| compound | space group | functional | remark | highest zone-center phonon frequency [cm⁻¹] |
|---|---|---|---|---|
| rhombohedral FrKBr₂ (francium potassium bromide) | R-3m | vdW-DF2 | without LO-TO splitting | 114 |